Simulation summary

rhombohedral Ga₄Sb₃As₇ in R3, #146 by LDA (remark: doubtful: it includes the strain energy of another functional's geometry) → formation energy 0.01 eV per atom
HfZr2TiO8 in I4/mmm by r²SCAN → formation energy -3.58 eV per atom
orthorhombic TiCdO₃ in Pnma, #62 by PBEsol → formation energy -2.34 eV per atom; vs experimental value: TiCdO3 (phase not stated): formation enthalpy -1231.8 kJ/mol (298 K)
tetragonal Y₂Ba₂O₅ in P4/mmm, #123 by SevenNet-0 (machine-learned potential) → formation energy -3.07 eV per atom
ZnGa2GeN4 in I-42m by RPA@r²SCAN (remark: doubtful: it includes the strain energy of another functional's geometry) → formation energy -0.47 eV per atom
tetragonal PdNi₃Mn in I4mm, #107 by HSE06 (remark: doubtful: it includes the strain energy of another functional's geometry) → formation energy -0.17 eV per atom
tetragonal MgCaRb₂As₂ in P4̄m2, #115 by vdW-DF3-opt2 → formation energy -0.80 eV per atom
orthorhombic Ga₂AgBa in Cmcm, #63 by r²SCAN → formation energy -0.37 eV per atom
cubic Sn₄Cu₄La₃ in I4̄3m, #217 by WC (remark: doubtful: it includes the strain energy of another functional's geometry) → formation energy -0.37 eV per atom
triclinic CoGe₂F₆ in P1̄, #2 by rev-vdW-DF2 → formation energy -2.02 eV per atom
monoclinic Al₄Cu₂Ta₃ in C2/m, #12 by PBEsol → formation energy -0.14 eV per atom
tetragonal TiCu₂AgSe₄ in I4̄2m, #121 by PBEsol → formation energy -0.39 eV per atom